| Formula | Space group | System | Method | Remark | Result | observed |
|---|---|---|---|---|---|---|
| VNbS$_{4}$ | No. 65 | +3% (001) biaxial strain, out-of-plane dimension fixed | PBE | - | density of states within about 0.2 eV of the Fermi level 0.647 states/eV per atom; spin polarisation near the Fermi level 43.05 %; largest spin moment on one atom 1.204 μB; energy relative to the unstrained cell 20.39 meV/atom; mean in-plane stress, positive in tension 5.412 GPa | - |
| L12 LaTl$_{3}$ | No. 221 | - | PBEsol | - | density of states within about 0.2 eV of the Fermi level 0.515 states/eV per atom; mean Fermi velocity 6.567 10⁵ m/s; shear modulus (Hill average) 22.14 GPa; Young's modulus (Hill average) 57.89 GPa; elastic constant C11 73.02 GPa; elastic constant C12 38.57 GPa | - |
| Ta2SiTe2 | - | sheet | MS2 | - | density of states within about 0.2 eV of the Fermi level 0.274 states/eV per atom | - |
| PtPdSi$_{4}$ | No. 166 | under +4.5% shear between [1-100] and [0001] | PBE | - | density of states within about 0.2 eV of the Fermi level 0.432 states/eV per atom; shear stress -0.422 GPa | - |
| LaY$_{2}$TiO$_{6}$ | No. 156 | - | PBE | - | density of states within about 0.2 eV of the Fermi level 0.235 states/eV per atom; spin polarisation near the Fermi level 99.99 %; largest spin moment on one atom 0.685 μB | - |
| RuPd2Ni3Si3 | Amm2 | - | r2SCAN | - | density of states within about 0.2 eV of the Fermi level 0.427 states/eV per atom | - |
| TaSiC$_{2}$ | No. 156 | - | PBE | - | density of states within about 0.2 eV of the Fermi level 0.268 states/eV per atom | - |
| HfSTe | No. 156 | under uniaxial strain of +2% in the [11-20] direction | AM05 | - | density of states within about 0.2 eV of the Fermi level 0.192 states/eV per atom; mean Fermi velocity 3.752 10⁵ m/s | - |
| Rh | Fm-3m | - | PBE | - | density of states within about 0.2 eV of the Fermi level 1.365 states/eV per atom; mean Fermi velocity 5.881 10⁵ m/s; shear modulus (Hill average) 153.6 GPa; Young's modulus (Hill average) 384.5 GPa; elastic constant C11 412.1 GPa; elastic constant C12 180.7 GPa | shear modulus = 147 GPa (fcc, 298 K, annealed), Young's modulus = 372 GPa (298 K), C11 = 413 GPa (single crystal), C12 = 194 GPa (fcc, 300 K) |
| NiAl$_{4}$ | No. 12 | - | MS2 | - | density of states within about 0.2 eV of the Fermi level 0.347 states/eV per atom | - |
| CoAgAl | No. 156 | at the lattice parameters of CoCuAl | SCAN | - | density of states within about 0.2 eV of the Fermi level 0.312 states/eV per atom; mean Fermi velocity 6.099 10⁵ m/s; spin polarisation near the Fermi level 7.40 %; largest spin moment on one atom 1.450 μB | - |
| W2HfMoS4Se4 | - | sheet | LDA | - | density of states within about 0.2 eV of the Fermi level 0.400 states/eV per atom | - |
| Co$_{4}$AgCu$_{3}$ | No. 139 | - | LDA | - | density of states within about 0.2 eV of the Fermi level 1.061 states/eV per atom; spin polarisation near the Fermi level -73.39 %; largest spin moment on one atom 1.748 μB | - |
| Fe$_{2}$Pt$_{2}$Cu$_{3}$ | No. 139 | at the lattice parameters of Fe$_{2}$Pt$_{2}$Ni$_{3}$ | PBE | - | density of states within about 0.2 eV of the Fermi level 0.560 states/eV per atom; spin polarisation near the Fermi level -32.68 %; largest spin moment on one atom 2.729 μB | - |
| Ti$_{3}$Co$_{3}$Ge$_{2}$Si | No. 174 | - | RPBE | - | density of states within about 0.2 eV of the Fermi level 0.774 states/eV per atom | - |
| MgCu4Sn | F-43m | at 16 GPa | PBEsol | doubtful | density of states within about 0.2 eV of the Fermi level 0.135 states/eV per atom | - |
| CdHgSTe | P4/mmm | at 3 GPa | RPBE | - | density of states within about 0.2 eV of the Fermi level 0.262 states/eV per atom; mean Fermi velocity 6.737 10⁵ m/s | - |
| LuTe | P-6m2 | - | r2SCAN+SOC | - | density of states within about 0.2 eV of the Fermi level 0.955 states/eV per atom; mean Fermi velocity 3.876 10⁵ m/s | - |
| Mo | - | - | AM05 | - | density of states within about 0.2 eV of the Fermi level 0.603 states/eV per atom; mean Fermi velocity 8.109 10⁵ m/s; shear modulus (Hill average) 129.8 GPa; Young's modulus (Hill average) 337.6 GPa; elastic constant C11 502.6 GPa; elastic constant C12 172.6 GPa | shear modulus = 119.49 GPa (298 K), Young's modulus = 324 GPa (bcc), C11 = 440.8 GPa (bcc, single crystal, 298 K), C12 = 176 GPa (bcc, single crystal, 298 K) |
| Au | - | - | PBEsol | - | density of states within about 0.2 eV of the Fermi level 0.285 states/eV per atom; mean Fermi velocity 13.37 10⁵ m/s; shear modulus (Hill average) 25.76 GPa; Young's modulus (Hill average) 73.68 GPa; elastic constant C11 194.5 GPa; elastic constant C12 166.1 GPa | shear modulus = 28 GPa (hard), Young's modulus = 80 GPa (fcc, 298 K), C11 = 186 GPa (fcc), C12 = 162.98 GPa (single crystal, 296.5 K) |
| Zr$_{6}$Au$_{2}$Cu | No. 12 | under +3.6% shear between [010] and [100] | PBE | - | density of states within about 0.2 eV of the Fermi level 0.591 states/eV per atom; energy relative to the unstrained cell 4.382 meV/atom; shear stress 1.846 GPa | - |
| ScHfIr$_{4}$ | No. 216 | - | rev-vdW-DF2 | - | density of states within about 0.2 eV of the Fermi level 0.696 states/eV per atom | - |
| MnFePtPd | Cmmm | on the lattice of MnFePtNi | LDA | - | density of states within about 0.2 eV of the Fermi level 1.568 states/eV per atom; spin polarisation near the Fermi level 15.07 %; largest spin moment on one atom 2.075 μB | - |
| Hf$_{3}$Zr$_{2}$C$_{4}$N | No. 160 | - | vdW-DF | - | density of states within about 0.2 eV of the Fermi level 0.157 states/eV per atom | - |